compound; symmetry; case; functional; calculated band gap [eV]
Ti3Co3Al2; No. 155; in the Mo3Co3Al2 lattice; HSE06; 0.00